Computed values

| Compound | Space group | Theory | Result | experiment |
|---|---|---|---|---|
| Fe5Co2 | R-3m | r²SCAN | density 8.19 g/cm³; energy above competing phases -2 meV/atom; cohesive energy 4.83 eV/atom; states at Fermi level 0.29 per eV per atom | - |
| MnFe$_2$IrO$_6$ | Pna2$_1$ | r²SCAN+U | density 6.88 g/cm³; energy above competing phases 118 meV/atom | - |
| HfCo3B2 | P6/mmm | r²SCAN | density 10.40 g/cm³; energy above competing phases 47 meV/atom; cohesive energy 5.98 eV/atom; states at Fermi level 0.33 per eV per atom | - |
| rock salt calcium monotelluride | - | r²SCAN+rVV10 | density 4.35 g/cm³; energy above competing phases -998 meV/atom; cohesive energy 4.29 eV/atom | density 4.33 g/cm³ (B1), cohesive energy 3.43 eV per atom (heats of formation) |